Simulation summary

| crystal | theory | d_min(Al-Al) [angstrom] |
|---|---|---|
| fcc Al bicrystal boundary of Σ3 asymmetric tilt type, (221̄)∥(001), tilt axis [11̄0] | DFT (r2SCAN) | 2.71 |